Computed values

crystal	case	method	remark	result
non-crystalline In–Ga–Zn oxide with [In]:[Ga]:[Zn] = 2:1:3	O atom (bonded to 1 In and 2 Ga; 2.74 Å from the defect) at an O vacancy holding one H (charge -1; as H on metal; the missing O was bonded to 1 In and 3 Zn; nearest metals Zn at 2.0 Å, Zn at 2.2 Å, In at 2.2 Å, Zn at 2.4 Å and Zn at 3.2 Å)	LAK on r²SCAN geometries	such values missed their lab check; a learned potential made the glass; it may ionize in a larger cell; metals trap two of the electrons, and in HSE06 such forms are almost never as stable as charge +1	¹⁷O C_Q 4.56 MHz
non-crystalline In–Ga–Zn oxide with [In]:[Ga]:[Zn] = 5:1:6	O atom (bonded to 1 In, 1 Ga and 2 Zn; 2.79 Å from the defect) at an O vacancy with one H 2.7 Å away (charge -1; as H on metal; the missing O was bonded to 1 In and 3 Zn; the metals nearest to the vacant site are Zn at 1.6 Å, Zn at 1.8 Å, In at 2.0 Å, Zn at 2.2 Å and Zn at 3.1 Å)	HSE06 on r²SCAN geometries	such values missed their lab check; a learned potential made the glass; it may ionize in a larger cell; metals trap two of the electrons, and in HSE06 such forms are almost never as stable as charge +1	¹⁷O C_Q 2.35 MHz
amorphous In-Ga-O with In:Ga = 2:1	O atom (bonded to 3 In; to 3 In and 1 Ga without the defect; 3.34 Å from the defect) at interstitial H (charge +1; as a hydroxyl; nearest metals Ga at 2.3 Å, In at 2.4 Å, Ga at 2.6 Å, In at 3.0 Å and In at 3.4 Å)	DFT (r2SCAN)	such values missed their lab check; a learned potential made the glass	¹⁷O C_Q 4.12 MHz; EFG tensor asymmetry 0.28
non-crystalline In–Ga–Zn oxide with [In]:[Ga]:[Zn] = 3:2:1	O atom (bonded to 3 Ga at 1.86 to 1.87 Å), defect-free, quenched sample 5	LAK on r²SCAN geometries	such values missed their lab check; a learned potential made the glass	¹⁷O C_Q 5.27 MHz
amorphous In2O3	O atom (bonded to 4 In; 3.19 Å from the defect) at interstitial H (charge -1; as a hydroxyl; nearest metals In at 2.5 Å, In at 2.6 Å, In at 2.7 Å, In at 2.8 Å and In at 2.9 Å)	DFT (r2SCAN)	such values missed their lab check; a learned potential made the glass; it may ionize in a larger cell; metals trap two of the electrons, and in HSE06 such forms are almost never as stable as charge +1; includes a lasting rearrangement of the glass	¹⁷O C_Q 1.23 MHz; EFG tensor asymmetry 0.70
amorphous Ga-Zn-O with Ga:Zn = 5:1	O atom (bonded to 2 Ga and 1 Zn at 1.80 to 2.03 Å), defect-free, quenched sample 7	LAK on r²SCAN geometries	such values missed their lab check; a learned potential made the glass	¹⁷O C_Q 3.71 MHz
amorphous Ga-Zn-O with Ga:Zn = 1:2	O atom (bonded to 2 Ga and 1 Zn; 3.85 Å from the defect) at an O vacancy with one H 2.6 Å away (charge -1; as H on metal; the missing O was bonded to 4 Zn; the metals nearest to the vacant site are Zn at 1.5 Å, Zn at 1.6 Å, Zn at 1.8 Å, Zn at 2.1 Å and Zn at 3.5 Å)	DFT (r2SCAN)	such values missed their lab check; a learned potential made the glass; metals trap two of the electrons, and in HSE06 such forms are almost never as stable as charge +1	¹⁷O C_Q 5.20 MHz; EFG tensor asymmetry 0.59
non-crystalline In–Ga–Zn oxide with [In]:[Ga]:[Zn] = 1:3:6	O atom (bonded to 1 In, 1 Ga and 1 Zn; 3.37 Å from the defect) at interstitial H (charge +1; as a hydroxyl; nearest metals Zn at 2.3 Å, Zn at 2.4 Å, Zn at 2.8 Å, Zn at 2.9 Å and In at 2.9 Å)	DFT (r2SCAN)	such values missed their lab check; a learned potential made the glass	¹⁷O C_Q 3.40 MHz; EFG tensor asymmetry 0.47
amorphous In-Ga-O with In:Ga = 1:2	O atom (bonded to 3 In and 1 Ga at 1.99 to 2.16 Å), defect-free, quenched sample 6	r²SCAN with semicore states	such values missed their lab check; a learned potential made the glass	¹⁷O C_Q 2.73 MHz
non-crystalline In–Ga–Zn oxide with [In]:[Ga]:[Zn] = 3:1:1	O atom (bonded to 2 In and 1 Ga at 1.83 to 2.20 Å), defect-free, quenched sample 7	LAK on r²SCAN geometries	such values missed their lab check; a learned potential made the glass	¹⁷O C_Q 4.96 MHz
amorphous In-Ga oxide (In:Ga = 1:5)	O atom (bonded to 3 Ga; 3.12 Å from the defect) at an O vacancy holding one H (charge +1; as H on metal; the missing O was bonded to 3 Ga; nearest metals Ga at 1.5 Å, Ga at 1.9 Å, Ga at 3.4 Å, Ga at 3.6 Å and Ga at 3.6 Å)	HSE06 on r²SCAN geometries	such values missed their lab check; a learned potential made the glass; includes a lasting rearrangement of the glass	¹⁷O C_Q 7.33 MHz
non-crystalline In–Ga–Zn oxide with [In]:[Ga]:[Zn] = 1:4:1	O atom (bonded to 1 In and 3 Zn at 1.95 to 2.12 Å), defect-free, quenched sample 4	LAK on r²SCAN geometries	such values missed their lab check; a learned potential made the glass	¹⁷O C_Q 2.02 MHz
amorphous Ga-Zn-O with Ga:Zn = 2:1	O atom (bonded to 2 Ga and 2 Zn; 2.76 Å from the defect) at an O vacancy (charge 0; the missing O was bonded to 2 Ga and 1 Zn; nearest metals Ga at 1.4 Å, Ga at 1.6 Å, Zn at 2.4 Å, Ga at 3.1 Å and Ga at 3.3 Å)	LAK on r²SCAN geometries	such values missed their lab check; a learned potential made the glass	¹⁷O C_Q 2.24 MHz
amorphous In-Ga-O with In:Ga = 3:1	O atom (bonded to 4 In; 3.29 Å from the defect) at an O vacancy (charge 0; the missing O was bonded to 4 In; nearest metals In at 1.5 Å, In at 2.2 Å, In at 2.2 Å, In at 2.5 Å and In at 3.7 Å)	DFT (r2SCAN)	such values missed their lab check; a learned potential made the glass	¹⁷O C_Q -2.15 MHz; EFG tensor asymmetry 0.76
non-crystalline In–Ga–Zn oxide with [In]:[Ga]:[Zn] = 5:1:3	O atom (bonded to 3 In and 1 Zn at 1.98 to 2.28 Å), defect-free, quenched sample 5	r²SCAN with semicore states	such values missed their lab check; a learned potential made the glass	¹⁷O C_Q -1.19 MHz
amorphous In-Ga-O with In:Ga = 1:1	O atom (bonded to 3 In; 3.40 Å from the defect) at an O vacancy (charge +2; the missing O was bonded to 3 In and 1 Ga; nearest metals In at 2.3 Å, Ga at 2.4 Å, In at 2.6 Å, In at 2.8 Å and In at 3.8 Å)	DFT (r2SCAN)	such values missed their lab check; a learned potential made the glass	¹⁷O C_Q 3.85 MHz; EFG tensor asymmetry 0.50
non-crystalline In–Ga–Zn oxide with [In]:[Ga]:[Zn] = 1:3:2	O atom (bonded to 3 Ga at 1.81 to 1.89 Å), defect-free, quenched sample 6	r²SCAN with semicore states	such values missed their lab check; a learned potential made the glass	¹⁷O C_Q 5.92 MHz
non-crystalline In–Ga–Zn oxide with [In]:[Ga]:[Zn] = 4:1:1	O atom (bonded to 3 In; 3.33 Å from the defect) at an O vacancy holding one H (charge -1; as H on metal; the missing O was bonded to 4 In; nearest metals In at 1.8 Å, In at 2.1 Å, In at 2.5 Å, In at 2.5 Å and Ga at 3.4 Å)	DFT (r2SCAN)	such values missed their lab check; a learned potential made the glass; it may ionize in a larger cell; metals trap two of the electrons, and in HSE06 such forms are almost never as stable as charge +1	¹⁷O C_Q 5.53 MHz; EFG tensor asymmetry 0.31
Ga<sub>2</sub>O<sub>3</sub> (amorphous)	O atom (bonded to 3 Ga; 3.68 Å from the defect) at an O vacancy holding one H (charge -1; as H on metal; the missing O was bonded to 3 Ga; nearest metals Ga at 1.4 Å, Ga at 1.5 Å, Ga at 2.6 Å, Ga at 2.8 Å and Ga at 3.4 Å)	DFT (r2SCAN)	such values missed their lab check; a learned potential made the glass; the structure isn't a minimum in HSE06; metals trap two of the electrons	¹⁷O C_Q 4.04 MHz; EFG tensor asymmetry 0.52
non-crystalline In–Ga–Zn oxide with [In]:[Ga]:[Zn] = 2:3:1	O atom (bonded to 2 Ga and 1 Zn; 3.81 Å from the defect) at interstitial H (charge +1; as a hydroxyl; nearest metals Ga at 2.6 Å, Ga at 2.6 Å, In at 2.7 Å, Zn at 2.8 Å and Ga at 2.8 Å)	DFT (r2SCAN)	such values missed their lab check; a learned potential made the glass; includes a lasting rearrangement of the glass	¹⁷O C_Q 4.75 MHz; EFG tensor asymmetry 0.40
amorphous In-Zn oxide (In:Zn = 2:1)	O atom (bonded to 3 In; 3.04 Å from the defect) at an O vacancy holding one H (charge +1; as H on metal; the missing O was bonded to 3 In; nearest metals In at 2.0 Å, In at 2.3 Å, In at 3.4 Å, In at 3.6 Å and In at 3.8 Å)	LAK on r²SCAN geometries	such values missed their lab check; a learned potential made the glass	¹⁷O C_Q 4.99 MHz
amorphous InGaZnO4 (cooled at 270 K/ps)	O atom (bonded to 1 In and 2 Ga; 3.25 Å from the defect) at an O vacancy with one H 2.7 Å away (charge -1; as H on metal; the missing O was bonded to 1 In, 1 Ga and 1 Zn; the metals nearest to the vacant site are In at 1.3 Å, Ga at 1.6 Å, Zn at 2.7 Å, In at 3.1 Å and Ga at 3.4 Å)	DFT (r2SCAN)	such values missed their lab check; a learned potential made the glass; metals trap two of the electrons, and in HSE06 such forms are almost never as stable as charge +1	¹⁷O C_Q 5.34 MHz; EFG tensor asymmetry 0.41
amorphous In-Zn oxide (In:Zn = 1:2)	O atom (bonded to 1 In and 3 Zn; 2.92 Å from the defect) at interstitial H (charge -1; as a hydroxyl; nearest metals Zn at 2.2 Å, In at 2.5 Å, Zn at 2.5 Å, Zn at 2.6 Å and Zn at 2.7 Å)	HSE06 on r²SCAN geometries	such values missed their lab check; a learned potential made the glass; it may ionize in a larger cell; metals trap two of the electrons, and in HSE06 such forms are almost never as stable as charge +1; includes a lasting rearrangement of the glass	¹⁷O C_Q -1.56 MHz
amorphous In-Zn oxide (In:Zn = 1:1)	O atom (bonded to 2 In and 1 Zn; to 3 In and 1 Zn without the defect; 3.60 Å from the defect) at interstitial H (charge -1; as a hydroxyl; nearest metals Zn at 2.4 Å, Zn at 2.5 Å, Zn at 2.6 Å, Zn at 2.8 Å and In at 3.3 Å)	DFT (r2SCAN)	such values missed their lab check; a learned potential made the glass; it may ionize in a larger cell; metals trap two of the electrons, and in HSE06 such forms are almost never as stable as charge +1; the sign means little, as η is near 1	¹⁷O C_Q -3.64 MHz; EFG tensor asymmetry 0.93
amorphous In-Zn oxide (In:Zn = 1:5)	O atom (bonded to 1 In and 2 Zn; 3.78 Å from the defect) at interstitial H (charge +1; as a hydroxyl; nearest metals Zn at 2.4 Å, Zn at 2.5 Å, Zn at 2.5 Å, Zn at 2.6 Å and Zn at 2.6 Å)	HSE06 on r²SCAN geometries	such values missed their lab check; a learned potential made the glass; includes a lasting rearrangement of the glass	¹⁷O C_Q 3.66 MHz
non-crystalline In–Ga–Zn oxide with [In]:[Ga]:[Zn] = 1:2:1	O atom (bonded to 1 In and 2 Ga; to 2 In and 2 Ga without the defect; 3.38 Å from the defect) at an O vacancy holding one H (charge +1; as H on metal; the missing O was bonded to 1 In and 2 Ga; nearest metals Ga at 1.8 Å, Ga at 2.2 Å, In at 3.3 Å, In at 3.4 Å and Ga at 3.5 Å)	DFT (r2SCAN)	such values missed their lab check; a learned potential made the glass	¹⁷O C_Q 4.76 MHz; EFG tensor asymmetry 0.87
non-crystalline In–Ga–Zn oxide with [In]:[Ga]:[Zn] = 10:1:1	O atom (bonded to 3 In and 1 Zn; 3.26 Å from the defect) at an O vacancy with one H 2.6 Å away (charge -1; as H on metal; the missing O was bonded to 3 In; the metals nearest to the vacant site are In at 1.9 Å, In at 2.2 Å, In at 2.3 Å, In at 2.9 Å and Zn at 3.2 Å)	LAK on r²SCAN geometries	such values missed their lab check; a learned potential made the glass; it may ionize in a larger cell; metals trap two of the electrons, and in HSE06 such forms are almost never as stable as charge +1	¹⁷O C_Q -2.02 MHz
amorphous In-Zn-O with In:Zn = 1:3	O atom (bonded to 2 In and 2 Zn; 2.64 Å from the defect) at interstitial H (charge -1; as H on metal; nearest metals Zn at 1.7 Å, In at 1.9 Å, Zn at 2.2 Å, In at 2.5 Å and Zn at 2.9 Å)	LAK on r²SCAN geometries	such values missed their lab check; a learned potential made the glass; usually not the lowest form at this charge	¹⁷O C_Q -2.32 MHz
amorphous In-Zn-O with In:Zn = 5:1	O atom (bonded to 4 In at 2.08 to 2.23 Å), defect-free, quenched sample 4	LAK on r²SCAN geometries	such values missed their lab check; a learned potential made the glass	¹⁷O C_Q 2.63 MHz
amorphous In-Ga-Zn oxide (In:Ga:Zn = 2:1:1)	O atom (bonded to 3 In and 1 Zn at 2.04 to 2.22 Å), defect-free, quenched sample 8	LAK on r²SCAN geometries	such values missed their lab check; a learned potential made the glass	¹⁷O C_Q 1.89 MHz